| Formula | Case | Method | Remark | Site-projected s spin magnetisation (PAW sphere) [electrons] | p-orbital spin population in the atom's PAW sphere [electrons] | net spin of d character in the atom's projector augmented-wave sphere [electrons] |
|---|---|---|---|---|---|---|
| amorphous InGaZnO4 of low density (4.75 g/cm³) | In atom (neighbours O at 2.04, 2.05, 2.12, 2.22 and 2.30 Å; nearest metal Ga at 2.89 Å; 3.99 Å from the defect) at an O vacancy holding one H (charge 0; as H on metal; the missing O was bonded to 2 In and 1 Ga; nearest metals Ga at 1.8 Å, In at 2.0 Å, In at 3.0 Å, Zn at 3.1 Å and In at 3.8 Å) | HSE06 on r²SCAN geometries | a learned potential made the glass; this form is never the stable one in HSE06 | -0.001 | -0.001 | 0.000 |